| Crystal | Space group | Method | Result |
|---|---|---|---|
| Ca1 F8 Li1 Pa1 | I4̄ | r²SCAN | average Bader volume per Li atom 3.2 Å³; average Bader volume per Ca atom 11.4 Å³; average Bader volume per Pa atom 14.3 Å³; average Bader volume per F atom 15.2 Å³ |
| URhPO | P4/nmm | r²SCAN | U magnetic moment 1.85 μ_B; Rh magnetic moment 0.05 μ_B; O magnetic moment -0.05 μ_B |